Calculated properties

Ag2Al3 (space group R-3m) by r2SCAN meta-GGA → mean atomic volume 16.4 Å³/atom
ScTl5S4 (space group C2/m) by rVV10 → mean atomic volume 28.2 Å³/atom
Mo3S4Te2 (space group Cm) by r2SCAN+rVV10 → mean atomic volume 20.5 Å³/atom
Hf3MnPd2 (space group P4mm) by DFT (PBEsol) → mean atomic volume 17.4 Å³/atom
GdPdIn (space group P-62m) by DFT (PBEsol) → mean atomic volume 21.5 Å³/atom
BaMg2P2O8 (space group P-3) by HSE06 hybrid DFT → mean atomic volume 15.3 Å³/atom
RbCl3 (space group P-1) by DFT (PBEsol) → mean atomic volume 38.5 Å³/atom
HfGaAl (space group P4/nmm) by DFT (PBEsol) → mean atomic volume 17.3 Å³/atom